Calculated properties

| formula | system | functional | remark | result |
|---|---|---|---|---|
| clean (0001) surface of ruthenium | C atom (in C8H8O2Ru; bonded to 2 H and 2 C; one of 2 alike) of reacted tricarbonyl(1,3-cyclohexadiene)ruthenium (split into C8H8O2Ru (on Ru) and CO (on Ru)), areal coverage of 0.99 per square nanometer | RPBE ΔSCF on r²SCAN+rVV10 geometries | its lab check passed, but had no case like this; other products may be lower; a charge-transfer final state, so the main line may lie higher | carbon 1s electron binding energy below the Fermi level after calibration against a single experimental peak 284.59 eV |
| hydroxylated monoclinic HfO2(-111), with 2.3 terminal OH and 2.3 bridging OH per nm² | band of the C-C stretch of CH3 bonded to C (mixed with the skeletal bend at Zn bonded to C and two O; one mode per cell) at the reacting site after the step O-H* + ZnEt2 → O-ZnEt* + C2H6, 1.3 nm² cell | r²SCAN+rVV10 | not checked against measurements; the product may have lower forms | IR band intensity per simulation cell (electric field along the surface normal) 0.0 km/mol |